DFT-PBEsol predicts that Sn2Pb3CdSe6 (space group Pm, no. 6) (external pressure of 3 GPa) (remark: without LO-TO splitting) has a top optical phonon of 169 cm-1.
N12 gives ordered Ta0.25Nb0.75As0.5P0.5 (space group Cm, no. 8) (remark: without LO-TO splitting) a top optical phonon of 423 cm-1.
hybrid DFT (HSE06) gives Al3AuY3Si2 (space group P-62m, no. 189) (remark: without LO-TO splitting) a top optical phonon of 312 cm-1.
DFT-PBEsol gives Au2Ta3 (space group I4/mmm, no. 139) (remark: without LO-TO splitting) a top optical phonon of 183 cm-1.